Cu3Sn(100) deposited on Be2C(111)
functional: r²SCAN+rVV10 with HSE06 band edges
remark: this method failed a lab check: a barrier's change between two metals on one substrate
n-type barrier height: 1.43 eV
p-type barrier height: 0.476 eV